{"formula": "monoclinic HfO₂", "case": "Ca at the Hf position next to N at the O position (Ca_Hf–N_O), charge +2, spin 1/2, on the O site with 3 Hf at a mean 2.08 Å, about C1 symmetry, nucleus: Hf with 6 O at 2.01 to 2.24 Å, 3.14 Å from the atom with the most spin", "xc": "DD-PBE0 on HSE06 geometries", "remark": "the isotropic part lacks core polarization", "isotropic ¹⁷⁷Hf hyperfine coupling a [MHz]": 21.4, "axial ¹⁷⁷Hf hyperfine coupling b (A∥ = a + 2b) [MHz]": 2.56}